Computed values

## rhombohedral Bi2Se3 in R-3m
AM05 results
remark: doubtful: the gap is so narrow that the bands may be crossed or inverted
calculated minimum direct energy gap: 0.131 eV
lab value: band gap = 0.27 eV (tetradymite, 298 K)

## LaSc2S4Br in P4/mmm
DFT-PBE results
CBM effective mass: 0.73 mₑ

## Sb2S3 in R-3m, +1.2% biaxial strain in the (0001) plane
PBE+D3(BJ) results
strain energy per atom: 2.247 meV/atom
average in-plane normal stress (+ tensile, − compressive): 1.263 GPa

## ScCu2AlO4 in P-3m1
DFT-PBE results
remark: without LO-TO splitting
top zone-centre optical mode: 732 cm-1

## ZrSiTe in P4/nmm, +0.5% biaxial strain in the (100) plane
r2SCAN+rVV10 results
calculated band gap: 0.00 eV

## ordered Si0.5Ge0.25Sn0.25 in Cm, uniaxial strain ε = -1.2% along [100]
DFT (LDA) results
volume: 23.3 A^3/atom

## CsPbSnCl5 in Fmmm
MACE-MPA-0 (machine-learned potential) results
compression modulus: 10 GPa

## ordered W0.5Mo0.5Si2 in C2/m, uniaxial strain ε = +2% along [100]
DFT-PBEsol results
remark: doubtful: the average over energy may be far from the value at the Fermi level itself, and can even change the other way
density of states within about 0.2 eV of the Fermi energy: 0.103 states/eV per atom